Computed values

Crystal, Theory, Remark, Result
Pmc21 ScAlN2(010) [wurtzite (10-10)]/F-43m CdS(110), r2SCAN+rVV10, -, work of separation 1.40 J/m²; shortest distance across 2.17 Å; interface dipole -1.81 eV
I4/mmm MoSi2(110)/P63/mmc InSe(0001), r2SCAN+rVV10, -, shortest distance across 2.61 Å; interface dipole -0.225 eV
Br in Ag at 550 K, DFT (r2SCAN), -, free energy of segregation to grain boundaries -0.518 eV; segregation energy at the deepest site -0.695 eV; volume added per dissolved atom 10.7 Å³
"P6/mmm TaB2(0001)/Fm-3m CaF2(111), coincidence cell 3", r2SCAN+rVV10 with HSE06 band edges, this method failed a lab check: a barrier's change between two metals on one substrate, electron barrier 2.79 eV; hole barrier 6.70 eV
"P-3m1 BaMg2Bi2(0001) on P42/mnm SnO2(101), fit 3", r2SCAN+rVV10 with HSE06 band edges, -, valence offset (film less substrate) 3.12 eV; conduction offset (film less substrate) 0.842 eV
Cc Cu2SiSe3(010)/P21/c SrNb2O6(010) junction, r2SCAN+rVV10 with HSE06 band edges, -, valence offset (film less substrate) 3.09 eV; conduction offset (film less substrate) -0.00870 eV
bilayer with arsenene on top of Sb2Te3, HSE06 with r2SCAN's spin-orbit shift, -, theoretical lower sheet's gap 0.718 eV; theoretical upper sheet's gap 2.12 eV
I41/a BaMoO4(001)/Pnma LaYO3(100) junction, r2SCAN+rVV10 with HSE06 band edges, -, valence offset (film less substrate) -1.41 eV; conduction offset (film less substrate) -2.24 eV